DFT results

ZrGe in F-43m, #216 by OFR2 -> energy relative to the Fm-3m phase 998.4 meV per atom